{"formula": "Ag grown pseudomorphically on Pd(110)", "xc": "rev-vdW-DF2", "remark": "the same calculation in r2SCAN+rVV10 missed its lab check on wetting", "energy change per atom on transferring metal from its unstrained bulk to monolayer 1 (negative when it wets) [eV]": -0.51, "per-atom energy of added monolayer 2 with the unstrained bulk metal as zero [eV]": -0.05, "per-atom energy of added monolayer 3 with the unstrained bulk metal as zero [eV]": -0.01, "change in surface energy on adding the first monolayer, relative to the bulk metal [J/m2]": -0.75, "energy released per atom on forming the first monolayer from free gas-phase atoms (positive if exothermic) [eV]": 3.27, "energy per atom to bury the first monolayer beneath the top substrate layer [eV]": 0.40}